Computed values

monoclinic hafnium dioxide, substitutional phosphorus on the oxygen site, at the O site with 3 Hf neighbors (average distance 2.08 Å), spin moment 0 μB in the +1 charge state and 1 μB in the 0 charge state by HISS (remark: it has rearranged away from the named sites; a lower electronic state was found; one charge is never the lowest (negative U); other motions may carry the capture; the carrier changes its orbital on the way; the host also self-traps holes; such barriers missed their lab check, and real ones can be far lower) -> Marcus activation energy for hole capture by the defect in charge state 0 0.54 eV